First-principles data

Calculations on BiAsSe₃ (P2₁/m, #11) with GGA-PBEsol yield a hole mass (harmonic mean over directions) of 0.522 m_e. With r2SCAN meta-GGA, we obtain for SnSr₃Te₄ (Pmm2, #25) a hole mass (harmonic mean over directions) of 0.441 m_e. With GGA-PBEsol, we obtain for OsK₂O₂F₄ (C2/m, #12) (remark: doubtful: two programs disagree under PBEsol) a hole mass (harmonic mean over directions) of 8.420 m_e. With MS2, we obtain for ZrHf₂GeO₈ (C2/m, #12) a hole mass (harmonic mean over directions) of 2.043 m_e. Calculations on C₂Br₆Zn (P2₁/c, #14) (at 2 GPa) with rVV10 yield a hole mass (harmonic mean over directions) of 0.898 m_e. Calculations on C19Cr2Fe3O19Sb2 (P-1) with rev-vdW-DF2 (remark: doubtful) yield a hole mass (harmonic mean over directions) of 4.032 m_e. With GGA-PBEsol, we obtain for SnC (R3m, #160) a hole mass (harmonic mean over directions) of 0.220 m_e. Calculations on Ba2HfSe4 (P21/m) (+3.38% shear strain between [100] and [010]) with GGA-PBEsol yield a hole mass (harmonic mean over directions) of 1.188 m_e, an energy relative to the unstrained cell of 0.344 meV/atom and a shear stress of 0.110 GPa. With GGA-PBEsol, we obtain for GaY₂La₃O₉ (P3m1, #156) a hole mass (harmonic mean over directions) of 6.534 m_e. Calculations on Ga₈P₇Sb (I4̄2m, #121) (+0.8% biaxial strain in the (001) plane) with r2SCAN meta-GGA yield a hole mass (harmonic mean over directions) of 0.207 m_e, an energy relative to the unstrained cell of 1.174 meV/atom and a mean in-plane stress, positive in tension of 1.116 GPa. With LMBJ, we obtain for SnZnNa₂Se₄ (I4̄2m, #121) (at 4 GPa) a hole mass (harmonic mean over directions) of 0.682 m_e. Calculations on Ge₂₀H₄₆N₂O₂Zn₂ (P1̄, #2) with r2SCAN+D3(BJ) (remark: doubtful) yield a hole mass (harmonic mean over directions) of 1.665 m_e. Calculations on CS₂ (Cmce, #64) with PBEsol+D3 (remark: doubtful) yield a hole mass (harmonic mean over directions) of 1.749 m_e. Calculations on Zn₆HgSe₇ (R3m, #160) with r2SCAN+rVV10 yield a hole mass (harmonic mean over directions) of 0.337 m_e. Calculations on AlCaCl₅ (C2/c, #15) (on the lattice of CaTiCl5) with GGA-PBEsol yield a hole mass (harmonic mean over directions) of 1.978 m_e. With SCAN, we obtain for VNbTa₂O₁₀ (Cm, #8) a hole mass (harmonic mean over directions) of 2.809 m_e. Calculations on monoclinic TaInO₄ (+1% biaxial strain in the (001) plane, other dimensions held) with GGA-PBEsol yield a hole mass (harmonic mean over directions) of 2.017 m_e, an energy relative to the unstrained cell of 2.645 meV/atom and a mean in-plane stress, positive in tension of 3.879 GPa. Calculations on AgHF₂ (P6₃/mmc, #194) with r2SCAN meta-GGA (remark: doubtful) yield a hole mass (harmonic mean over directions) of 5.913 m_e. Calculations on K2TaNbO6 (Cm) (-1% uniaxial strain along [001]) with GGA-PBEsol (remark: doubtful: two programs disagree under PBEsol) yield a hole mass (harmonic mean over directions) of 1.541 m_e and a uniaxial stress, positive in tension of -2.629 GPa. Calculations on Sc2GeO5 (C2/c) (+2% uniaxial strain along [010]) with HSE06 hybrid DFT (remark: doubtful) yield a hole mass (harmonic mean over directions) of 1.460 m_e. Calculations on Cu₂SrBaO₈ (P1, #1) with GGA-PBEsol yield a hole mass (harmonic mean over directions) of 2.611 m_e. With TASK, we obtain for C₉H₈ClNO₃ (P1̄, #2) (at 3 GPa) (remark: doubtful) a hole mass (harmonic mean over directions) of 3.597 m_e. Calculations on Pb₄SrSe₄S (Immm, #71) (-1% biaxial strain in the (100) plane) with GGA-PBEsol (remark: doubtful) yield a hole mass (harmonic mean over directions) of 0.155 m_e. With r2SCAN+rVV10, we obtain for C9Fe3O9Te2 (P-1) (remark: doubtful) a hole mass (harmonic mean over directions) of 3.759 m_e.